Calculated properties

According to r2SCAN meta-GGA, GaAl4N5 (I4/m) (+1.5% uniaxial strain along [001]) has a calculated E_g (direct) of 4.464 eV.
At the r²SCAN+D3(BJ) level, AgBS2 (C2/c) (biaxial ε_∥ = -3%, (001) plane) (remark: doubtful: it relaxed to a cell whose proportions differ from the given one's by over 8%; without LO-TO splitting) shows a top zone-centre optical mode of 814 cm⁻¹.
According to r2SCAN meta-GGA, ordered In0.5Al0.5As0.25Sb0.75 (R3m) has a ΔE_f of -0.27 eV atom⁻¹.
According to GGA-PBEsol, Na2ZnGeSeS3 (Cm) has an electron effective mass of 0.24 m0.